HSE06 run on BaSrSnO4 (Cmcm, no. 63) finished: density = 6.195 g/cm^3, average nearest-neighbor distance = 2.188 Å, a-axis lattice constant = 5.809 Å, unit-cell parameter b = 12.95 Å, lattice constant c = 5.813 Å, average nearest-neighbor distance around Ba (CN = 9) = 2.825 Å
HISS+SOC run on PtB (I4/mmm) finished: average DOS within approximately ±0.2 eV of the Fermi level = 0.071 states/eV per atom
r2SCAN run on TaPt2Al5 (Fmmm) finished: density = 9.575 g/cm^3, average nearest-neighbor distance = 2.595 Å, average nearest-neighbor distance around Ta (CN = 12) = 2.840 Å
PBEsol+DMFT run on Pd3CuZn (Cmcm) finished: maximum long-time d-shell magnetic moment in the paramagnetic phase = 0.016 μB, max. d-shell μ_inst = 0.545 μB, quasiparticle mass renormalisation = 1.012
HLE17 run on Hf2Co2Au (P4/mbm, no. 127) finished: average DOS within approximately ±0.2 eV of the Fermi level = 0.886 states/eV per atom
PBEsol run on Sc4PdGa3 (110) (P4/mmm, no. 123), 11.7 Å thick finished: average DOS within approximately ±0.2 eV of the Fermi level = 0.700 states/eV per atom
HSE06 run on Pb6Cd2SeTe7 (Pm, no. 6), neutral O_{i} center, 32-atom supercell finished: theoretical largest energy gap near the Fermi level = 0.932 eV, theoretical energy of the lowest unoccupied state relative to the highest occupied state = 0.932 eV
r2SCAN run on Sc3RuGa2Al3 (P-62m, no. 189) finished: mean atomic volume = 17.6 Å3/atom
rVV10 run on KN2O2SF5 (P21/m, no. 11), H_{O} center (2-fold site), 1 of 8 replaced finished: net spin magnetic moment per cell = 1 μB, maximum spin magnetic moment on a single atom = 0.281 μB
SevenNet-0 (machine-learned potential) run on AgCuGa2Se4 (I-4, no. 82) finished: formation energy = -0.47 eV per atom
r2SCAN run on V9W (P21/m), (010) surface, 4.2 Å film finished: average nearest-neighbor distance = 2.383 Å, film thickness measured between the outermost atomic centers = 2.067 Å, minimum interatomic distance = 2.354 Å
r2SCAN run on Ir3Co (Imm2) finished: average DOS within approximately ±0.4 eV of the Fermi level = 0.833 states/eV per atom, spin polarization near E_F = -20.38 %, maximum spin magnetic moment on a single atom = 2.155 μB
r2SCAN run on Fe3Pt2Ni (100) (C2/m, no. 12), 19.2 Å thick finished: average DOS within approximately ±0.2 eV of the Fermi level = 0.615 states/eV per atom, spin polarization near E_F = -53.91 %, maximum spin magnetic moment on a single atom = 3.254 μB
r2SCAN run on FrCdI3 (001) (C2/m, no. 12), 12.2 Å thick finished: IP = 6.12 eV
MACE-MPA-0 (machine-learned potential) run on LaRhIn2 (001) (Cmcm, no. 63), 15.8 Å thick finished: γ_surf = 0.96 J/m²
PBEsol run on Ag2CdSiS2Se2 (C2), Ca substituting for Ag, 1 in 8 finished: ΔE_sub = -2.12 eV